compound, functional, ideal work of separation (W_sep) [J m⁻²], shortest interatomic distance across the interface [Å], interfacial contact potential [eV]
"Ta₃AlC₂ (0001) (P6₃/mmc) covered by Li (100) (Im3̄m), fit 2", r2SCAN+rVV10, 2.23, 2.90, -2.06
NdS (100) (Fm3̄m) covered by Pt (100) (Fm3̄m), r2SCAN+rVV10, 3.39, 3.02, 3.31